DFT results

With PBE, we obtain for rhombohedral ClFY2(11-20) (space group R3m) (5.5 Å film) a nearest-neighbor distance averaged over all atoms of 2.433 angstrom, a film thickness (nucleus to nucleus) of 4.032 angstrom and a smallest interatomic separation of 2.133 angstrom.
With PBE+D3, we obtain for a neutral zinc monovacancy in orthorhombic MgO4SiZn (space group Imma) (28-atom cell, from the pure elements) (remark: doubtful: it includes the strain energy of another functional's geometry) a formation energy E_f of 5.4 eV.
With r2SCAN+rVV10, we obtain for a neutral sulfur monovacancy in galena (lead sulfide) (32-atom cell, S-rich) a formation energy E_f of 2.6 eV.
With mBJ, we obtain for rhombohedral Ni3O4Zn (space group R-3m) a maximum spin magnetic moment on a single atom of 1.725 μ_B.
With LDA, we obtain for β-NaFeO2-type zinc germanium nitride an E_form of -0.5 eV per atom.
Calculations on a chlorine dopant on a sulfur site in Janus PtSSe (space group P3m1) (11.1% Cl) with LDA yield an electronic density of states near the Fermi level (within about 0.4 eV) of 0.267 states/eV per atom.
Calculations on a neutral silicon monovacancy (site 5 of 14) in monoclinic Si7Sn (space group Pm) (32-atom cell) with GFN1-xTB (tight binding) yield a calculated electronic gap between occupied and empty levels of 0.000 eV.
With HSE06@PBE, we obtain for an isolated sheet of orthorhombic BrIIn2 (space group Amm2) (3 layers) (remark: doubtful) an electron affinity χ of 3.2 eV.
With PBE+D3, we obtain for an isolated sheet of monoclinic Ga4Se3Te (space group Cm) (1 layer) a calculated smallest direct gap of 1.794 eV.
Calculations on a tin dopant on an antimony site (next to 2 Al and 2 Ga) in orthorhombic AlGa3Sb4 (space group Pmm2) (1 in 16) with SevenNet-l3i5 (machine-learned potential) yield a ΔE_sub of 0.4 eV.
Calculations on rhombohedral AsGaInSb(11-20) (space group R3m) (6.4 Å film) with LDA yield an E_vac − E_VBM of 5.0 eV.
With PBEsol, we obtain for hexagonal MoN2Zr(11-20) (space group P-6m2) (4.5 Å film) a WF of 3.6 eV.